First-principles data

When a gain peak (mostly the symmetric N-H stretch of NH2 bonded to Ge) in the infrared difference spectrum (after less before, reacting groups only, field normal to the surface, 20 cm-1 line width) of the step NH3(g) → NH2* + H* (at the two atoms of one dimer (bare Ge and bare Ge)) on otherwise hydrogen-saturated 2×1 silicon (001) surface (A_cell = 2.4 nm²) is calculated with r²SCAN+rVV10 (remark: the product may have lower forms), the band position (harmonic approximation) is 3471 cm-1.
When a C atom (in C4H8O; bonded to 3 H and C) of reacted butanal (turned into C4H9O2 (with OH from the slab, on Si)) on α-cristobalite SiO2(101) surface with 4.9 single silanol groups per nm² (adsorbed at an areal density of 0.61/nm²) is calculated with PBEsol ΔSCF on r²SCAN+rVV10 geometries (remark: its lab check passed, but had no case like this; other products may be lower), the C 1s core-electron binding energy (CEBE) from the adsorbate-free substrate's vacuum level on a scale anchored to one measured line is 290.12 eV.
We ran transition-state theory on rev-vdW-DF2//r²SCAN+rVV10 on the reaction [C6H4N3]* + Ru(tmm)(CO)3 → [C6H4N3]Ru(tmm)(CO)2* + CO (Ru(tmm)(CO)3 = tricarbonyl(trimethylenemethane)ruthenium) at a full inhibitor layer of benzotriazole (bound by benzotriazole → C6H4N3* + ½ H2; 5.0 per nm²), less one molecule per cell, on pristine (100) surface of TiN (1.78 nm² supercell, gas pressure 10 Pa) (remark: not checked against measurements; from a constrained structure, not a true saddle; the final products' energy is unknown; with estimated vibrations) and found that its log10(r_net / s⁻¹) per site at 150 °C, competing reactions neglected is -61.2, its log10(r_net / s⁻¹) per site at 250 °C, competing reactions neglected is -50.0 and its log10(r_net / s⁻¹) per site at 350 °C, competing reactions neglected is -42.3.
When the gas-phase dissociative ionization e⁻ + GaCl3(NCMe) → GaCl2(NCMe)⁺ + Cl + 2 e⁻ (NCMe: acetonitrile) is calculated with B2GP-PLYP-D3(BJ)//ωB97X-D3(BJ) (remark: not checked against measurements), the thermochemical threshold Eth(0 K) is 10.72 eV.
We ran binary-encounter-Bethe (BEB) theory on Hartree-Fock orbitals with an ωB97M-V threshold on gaseous SeS2 (name: selenium disulfide) (remark: not checked against measurements; its ionization threshold is unsure; spin-contaminated) and found that its total electron ionization cross section at 10 eV is 0.100 Å², its total electron ionization cross section at 12 eV is 0.981 Å², its total electron ionization cross section at 15 eV is 2.60 Å², its total electron ionization cross section at 20 eV is 5.35 Å², its total electron ionization cross section at 30 eV is 8.59 Å² and its total electron ionization cross section at 50 eV is 10.7 Å².
When Al substituting for Si (Al_Si) in sinoite (N2OSi2) (overall spin moment 1 μB when the defect charge is 0, 0 μB when it is -1) is calculated with HSE06 (remark: from an extrapolated curve; such values missed their lab check), the lattice relaxation energy in charge state 0, starting from the relaxed structure of charge state -1 is 0.68 eV and the Huang–Rhys factor in charge state 0, starting from the geometry of charge state -1 is 10.
When interstitial H in amorphous InGaZnO4 of low density (5.53 g/cm³) (168-atom sample no. 2, Fermi level at the conduction band minimum, against ½H2) is calculated with r²SCAN (remark: a learned potential made the glass; not checked against measurements; the trap may ionise in a larger cell; includes a lasting rearrangement of the glass), the formation energy of a hydroxyl with two nearby trapped electrons at the most stable site in charge state -1 is 0.35 eV.
We ran PBEsol on r²SCAN geometries on vacancy-mediated migration of Zr in Ti-Al compound TiAl3 in I4/mmm, tetragonal (Al-site substitutional–vacancy pair, vacancy also on the Al site) (remark: the same calculation in r2SCAN missed its lab check; an upper bound) and found that its extrinsic diffusion activation energy (fixed vacancy concentration) is 1.00 eV.